Computed values

With r2SCAN meta-GGA, we obtain for a defect pair of gallium-site cadmium and nitrogen-site oxygen in alpha-gallium mononitride (defect charge of 0) (remark: such values missed their lab check, which had only other elements) a mean initial-state Ga 2p binding energy shift of 3 atoms at 2.5 Å from the defect centre, relative to the pristine crystal of 0.38 eV and a mean initial-state Ga 2p binding energy shift of 2 atoms at 4.1 Å from the defect centre, relative to the pristine crystal of -0.18 eV.